(100)-oriented LaPd2Sb2 surface in P4/nmm, no. 129, 7.0 Å film
functional: PET-OMAD-S (machine-learned potential)
E_surf: 0.76 J/m²

(100)-oriented ordered Hf0.5Ti0.5Si surface in Pmn21, no. 31, 5.5 Å film
functional: PET-MAD-S 1.6 (machine-learned potential)
E_surf: 2.02 J/m²

Pb3SeTe2 in P-3m1, (10-10) surface, 15.5 Å film
functional: DFT (LDA)
remark: doubtful: it includes the strain energy of another functional's geometry
E_surf: 0.48 J/m²

GeSiO4 in Cmmm, (010) surface, 6.2 Å film
functional: rev-vdW-DF2
remark: doubtful: it includes the strain energy of another functional's geometry
E_surf: 1.08 J/m²

(11-20)-oriented AlAsBiIn surface in R3m, no. 160, 20.1 Å film
functional: PET-OMAD-S (machine-learned potential)
E_surf: 0.44 J/m²

(110)-oriented ZB gallium(III) arsenide surface, 12.2 Å film
functional: DFT (PBE)
E_surf: 0.57 J/m²
experiment: surface energy 0.86 J/m² (zinc-blende, (110) face)

CdSnP2 (cadmium tin phosphide) in P3m1, no. 156, (11-20)-oriented surface, 4.2 Å film
functional: DFT (PBEsol)
E_surf: 0.43 J/m²

Si2CGe in Pmn21, (100) surface, 11.7 Å film
functional: DFT (PBE)
E_surf: 0.41 J/m²

ZrO2 (zirconium oxide) in Pnma, no. 62, (001)-oriented surface, 19.4 Å film
functional: rigid-ion Morse (force field)
E_surf: 0.93 J/m²
experiment: ZrO2 (amorphous): mean surface energy 0.7 J/m² (surface enthalpy, derived from experimental data)

(11-20)-oriented N2TaW surface in P3m1, no. 156, 7.6 Å film
functional: DFT (PBE)
remark: doubtful: it includes the strain energy of another functional's geometry
E_surf: 1.30 J/m²

orthorhombic NiGe in Pnma, (100) surface, 7.9 Å film
functional: DFT (LDA)
E_surf: 2.18 J/m²

(11-20)-oriented GeSeSn2Te2 surface in P3m1, no. 156, 8.5 Å film
functional: WC
remark: doubtful: it includes the strain energy of another functional's geometry
E_surf: 0.35 J/m²

(100)-oriented Si2VZr surface in Pmn21, no. 31, 5.5 Å film
functional: DFT (PBE)
remark: doubtful: it includes the strain energy of another functional's geometry
E_surf: 1.77 J/m²

InGa2Al2As5 in Cm, (010) surface, 4.1 Å film
functional: PBE+D3
remark: doubtful: it includes the strain energy of another functional's geometry
E_surf: 0.63 J/m²

(11-20)-oriented AuCuSn2 surface in P312, no. 149, 7.3 Å film
functional: PET-OMAD-S (machine-learned potential)
E_surf: 0.73 J/m²

(100)-oriented B2Te5 surface in I4/m, no. 87, 3.8 Å film
functional: revPBE
remark: doubtful: it includes the strain energy of another functional's geometry
E_surf: 0.19 J/m²